{"formula": "(10-10)-oriented hexagonal cadmium(II) telluride surface", "case": "4.0 Å film", "xc": "PET-OMat-S+D3(BJ) (machine-learned potential)", "γ_surf [J m-2]": 0.3}